Simulation summary

| compound | symmetry | case | method | E_vac − EF [eV] |
|---|---|---|---|---|
| orthorhombic manganese monoboride (MnB) | Cmcm | (100) surface plane, 4.4 Å thick | HSE06 | 3.80 |